Calculated properties

1. regular Ga atom (as a self-trapping site) near the interface of amorphous SiO2 on amorphous InGaZnO4, 5.4 Å into the amorphous InGaZnO4 from interface 1, at a site bonded to 4 O: hybrid DFT (HSE06) (remark: one site in one model; shallow levels aren't counted) charge state stable throughout the band gap of amorphous InGaZnO₄ 0.00 e
2. W on Ga's site with added F near the interface of amorphous HfO2 on amorphous InGaZnO4, 1.4 Å into the amorphous InGaZnO4 from interface 1: DFT (r2SCAN) (remark: one site in one model; shallow levels aren't counted; includes a wider rearrangement of the stack) charge state stable throughout the band gap of amorphous InGaZnO₄ 2 e